Computed values

compound & space group & method & result & lab value \\
\hline
filled skutterudite LaRu4P12 & - & r2SCAN meta-GGA & energy of formation -0.77 eV per atom & - \\
MnS & P63/mmc, no. 194 & r2SCAN meta-GGA & bulk modulus 79 GPa & MnS (Fm-3m): bulk modulus 72 GPa \\